Simulation summary

Compound & Space group & Case & Functional & Result & measured \\
\hline
CuInW2O8 & C2/c & ε_biax = +2.4% in the (100) plane & PET-OMAD-S (machine-learned potential) & strain energy Es 7.805 meV/atom; mean biaxial stress (tension positive) 4.417 GPa & - \\
H2O & P42nm & +3.6% strain along [001], no Poisson relaxation & HSE06 & calculated Eg (direct) 7.512 eV & unstrained H2O (ice, P63/mmc): optical gap 7.4 eV (ultraviolet absorption edge) \\